DFT results

Q: What does DD-PBE0 give for F on O's site in amorphous In-Zn oxide (In:Zn = 1:2) (remark: a learned potential made the glass; not checked against measurements)?
A: The site-to-site standard deviation of the oxygen vacancy filling energy (from ½F$_{2}$, charge +2 → +1, E$_{F}$ at the conduction band minimum) is 0.81 eV.